amorphous InGaZnO₄ with a low mass density of 5.53 g cm⁻³, O atom (bonded to 2 In and 2 Zn; 2.44 Å from the defect) at an O vacancy (charge +2; the missing O was bonded to 2 In, 1 Ga and 1 Zn; nearest metals Zn at 2.2 Å, In at 2.5 Å, In at 2.6 Å, Ga at 3.0 Å and Ga at 3.3 Å) | r²SCAN (remark: not checked against measurements; a learned potential made the glass; includes a lasting rearrangement of the glass; without the cell's charged background, about 0.2 eV higher per unit of positive charge; with the core hole its sign may differ) | initial-state ΔBE(O 1s) vs. the O mean in the defect-free film: 0.56 eV | defect-induced initial-state shift in the O 1s binding energy of the same atom: 0.54 eV